Crystal & Space group & System & Theory & Remark & Mean in-plane stress σ$_{∥}$ (positive = tensile) [GPa] \\
\hline
MnO & No. 166 & -3.6% (0001) biaxial strain, out-of-plane dimension fixed & DFT (PBEsol) & doubtful & -17.11 \\
Zn$_{7}$Cu & No. 69 & under biaxial strain of -1.5% in the (010) plane & r2SCAN meta-GGA & - & -1.884 \\